Calculated properties

| Formula | Space group | System | Theory | Remark | Result |
|---|---|---|---|---|---|
| W self-adatom on W(110) with 25 at.% Pt in the outermost layer | - | - | transition-state theory on RPBE with r2SCAN+rVV10's prefactor | not checked against measurements; the added element's arrangement is assumed | rate per path of hopping in the easiest direction (25 °C) 3.6e-12 s⁻¹; rate per path of hopping in the easiest direction (100 °C) 2.2e-07 s⁻¹; rate per path of hopping in the easiest direction (250 °C) 0.063 s⁻¹; rate per path of hopping in the easiest direction (400 °C) 67 s⁻¹ |
| aqueous [FeBr(H2O)5]²⁺ ion | - | octahedral, sextet | B3LYP-D4/C-PCM with 12 explicit outer waters | - | mean bond length from Fe to Br 2.463 Å; mean bond length from Fe to water 2.070 Å; number of hydrogen bonds donated to the outer waters 10; number of hydrogen bonds accepted from the outer waters 1 |
| low-density non-crystalline InGaZnO4 (mass density 4.75 g/cm³) | - | Ga atom (neighbours O at 1.81, 1.81, 1.89 and 1.89 Å; nearest metal Ga at 3.05 Å), defect-free, quenched sample 8 | LAK ΔSCF on r2SCAN geometries | not checked against measurements; a learned potential made the glass | core-level Ga 2p binding-energy shift (relative to its element's mean in the defect-free film) -0.06 eV |
| Ir | Fm-3m, no. 225 | freestanding 1.78 nm (111) film, 8 atomic layers, with 7.8 F atoms/nm² adsorbed in an ordered layer on the top face | RPBE on rescaled r2SCAN geometries | not checked against measurements | adsorption energy per F atom (against ½ F2, negative if bound, without zero-point energy) -2.13 eV |
| removal of one hydrogen atom from an isolated BiH2 molecule to leave BiH | - | - | CCSD(T)//ωB97X-D3(BJ) | not checked against measurements | bond dissociation energy at 0 K 2.08 eV |
| orthorhombic Hf0.5Zr0.5O2(100) on amorphous Al2O3 | - | O atom (bonded to 1 Al at 1.75 Å, 1 Zr at 2.12 Å and 1 Hf at 2.13 Å; at the interface) in a stack | HSE06 ΔSCF | atoms' shifts narrowly missed their lab check; one small model of the interface; the alloy is an ordered stand-in | core-level O 1s binding-energy shift (relative to the mean line inside the orthorhombic Hf0.5Zr0.5O2) -0.08 eV |
| Σ5 (210)[001] symmetric tilt grain boundary in CsCl-type RuAl | - | - | PBEsol | not checked against measurements | grain boundary energy 1.248 J/m² |
| gaseous trimethyl(methylcyclopentadienyl)platinum (Pt(MeCp)Me3) | - | C atom (bonded to H, 2 C and Pt; C-C 1.43 Å, C-Pt 2.33 Å; one of 2 alike), isolated molecule | HSE06 ΔSCF on r2SCAN+rVV10 geometries | its lab check passed, but lacked some of these elements | core-level C 1s binding energy (from the vacuum level, calibrated to one measured line) 290.06 eV; core-level C 1s binding-energy shift (relative to C bonded to 4 H in gaseous CH4) -0.78 eV |